## CuGeAsSe (space group R3m, no. 160)
Boltzmann equation in r2SCAN results
remark: without scattering by electrons; metallic, and in good metals electrons carry most of the heat; the lattice part leaves out scattering by electrons, so may be too high
ratio of largest to smallest principal lattice thermal conductivity at room temperature from the phonon Boltzmann equation at the r²SCAN level: 1.24
lattice thermal conductivity along the least conductive direction at room temperature (BTE, r2SCAN): 12.38 W/(m·K)
average κ_L at room temperature (BTE, r2SCAN): 14.36 W/(m·K)